formula  space group  case  method  remark  result
AlCu₅Co  I4mm  -  PBEsol  -  E_form 0.02 eV/atom
CoCdOS  P4/nmm  -  PBEsol  -  volume per atom 14.6 Å3/atom
ordered GeSe₀.₅Te₀.₅  Cm  ε_biax = -1.5% in the (001) plane  HSE06  -  volume per atom 25.0 Å3/atom
Nb₆Co  I4/mmm  +0.75% strain applied along the [001] axis  PBEsol  -  N(E) within ~0.2 eV of EF 1.054 states/eV per atom; strain energy 0.521 meV atom⁻¹; uniaxial stress σ (positive in tension) 1.477 GPa
Co₄FeCr₃  I4/mmm  +3% biaxial strain parallel to (001), zero out-of-plane strain  PBEsol+DMFT  -  maximum long-time d-shell magnetic moment in the paramagnetic phase 1.261 Bohr magnetons; maximum short-time (τ = 0) d-shell moment 2.169 Bohr magnetons; QP mass enhancement 1.942
IrMn₂O₄  Imma  ordered, space group Imma, 46% unlike pairs  MACE-MPA-0 (machine-learned potential)  not the ground state  volume per atom 11.8 Å3/atom
Cd₃SnSeTe₃  Amm2  [100], [010] shear strain component = +3%  PBEsol  -  N(E) within ~0.2 eV of EF 0.128 states/eV per atom; strain energy 0.914 meV atom⁻¹; σ_shear 0.300 GPa
Cu₂KRb₃Sb₂  Pm  -  AM05  -  calculated energy gap 1.10 eV
Sn3Hf3C4Ge2  P3m1  at 1 GPa  r2SCAN  -  volume per atom 18.7 Å3/atom
W₂Lu₂C₃  C2/m  -  r2SCAN  -  ρ 12.70 g cm⁻³; nearest-neighbor distance averaged over all atoms 2.139 angstrom; unit-cell edge length a 11.24 angstrom; b-axis length 3.324 angstrom; unit-cell edge length c 5.579 angstrom; conventional-cell β 109.0 °
AuScSe2  P3m1  on the lattice of AgScSe2  PBEsol+U  -  directional harmonic mean hole mass ⟨1/mh*⟩⁻¹ 0.253 m_e
ordered Co₃Al₂.₅Ga₁.₅  Pm  ordered, space group Pm, 42% unlike pairs  HSE06  -  N(E) within ~0.4 eV of EF 0.457 states/eV per atom